Simulation summary

[r2SCAN+rVV10 on rescaled r2SCAN geometries] nickel monoaluminide (NiAl) (Pm-3m), boron interstitial defect (B_i), most stable position, B coordination: 2 Ni + 4 Al, B precursor: B2H6, by-product: H2 (remark: not checked against measurements): solution energy (without zero-point energy) = 3.00 eV, solution energy (with zero-point energy from r2SCAN) = 2.68 eV
[transition-state theory on ωB97M-V//r2SCAN+rVV10] clean m-HfO2(001), etch step CH2F2(g) → CH2F (on 1 Hf and 1 O) + F (on 2 Hf) (CH2F2 breaking its C-F bond), surface area of 1.06 nm² per cell (remark: not checked against measurements; the surface is metastable, as it has a lower form): log10 of the rate of crossing the barrier in s⁻¹ (from the gas at 1 Torr, per free site, 250 °C) = -2.0, log10 of the rate of crossing the barrier in s⁻¹ (from the gas at 1 Torr, per free site, 600 °C) = -0.4, log10 of the rate constant of crossing the barrier in s⁻¹ (from the adsorbed state, 25 °C) = -6.3, log10 of the rate constant of crossing the barrier in s⁻¹ (from the adsorbed state, 250 °C) = 1.7, log10 of the rate constant of crossing the barrier in s⁻¹ (from the adsorbed state, 600 °C) = 6.0
[ωB97M-V//r2SCAN+rVV10] hydrogen-terminated Si(001)-2×1 surface with one germanium atom just beneath the reaction site, reaction Ge2H6(g) + H* → GeH3* + GeH4(g) (exchange with a surface group; the molecule's Ge atom gives one of its own H atoms to the leaving group, and takes the surface's) at a surface Si atom, A = 2.36 nm² per surface cell (remark: not checked against measurements): adsorption energy before reaction (negative if bound) = -0.49 eV, reaction energy (from the separated reactants to the separated products) = -0.16 eV, reaction energy (from the separated reactants to the adsorbed products, before desorption) = -0.33 eV, desorption energy of the gaseous product = 0.18 eV
[LAK + Boltzmann transport with a constant mean free path] K (Fm-3m), r2SCAN structure (remark: the same calculation in r2SCAN missed its lab check): ordinary weak-field Hall coefficient at 295 K (negative if electron-like) = -4.80 ×10⁻¹⁰ m³/C
[PBE0-D3(BJ)/SMD//B3LYP-D4 with no outer waters] aqueous half-reaction [MoOCl(OH)2(H2O)2] + H⁺ + e⁻ ⇌ [MoCl(OH)3(H2O)2] (remark: the same calculation in ωB97M-V/SMD missed its lab check; the method's mean absolute error on like measurements is 0.38 V): standard reduction potential vs SHE = -0.17 V
[transition-state theory on ωB97M-V//PBE0-D3(BJ) with Lindemann falloff] gas-phase reaction Al(N(CH3)2)2(CH3O) → AlH(N(CH3)2)(CH3O) + CH3NCH2 (remark: this method missed its lab check on main-group rates): log10 of the rate constant in s⁻¹ (300 °C, in 100 Pa of N2) = -3.3
[r2SCAN+rVV10//rev-vdW-DF2] an adlayer of NH3 on Ru/Si-terminated CsCl-type RuSi(110), 0.97 nm² cell (remark: not checked against measurements; at best metastable in rev-vdW-DF2): mean adsorption energy per adsorbate (negative if bound) (7.2 per nm²) = -0.57 eV
[RPBE on r2SCAN+rVV10 geometries] single Ag adatom on free-standing pristine graphene under 2% biaxial tensile strain (remark: the same calculation in r2SCAN+rVV10 missed its lab check): binding energy (at its deepest site, against the free atom, positive if bound) = -0.25 eV, energy relative to the free atom (at the transition state for passing through) = 11.24 eV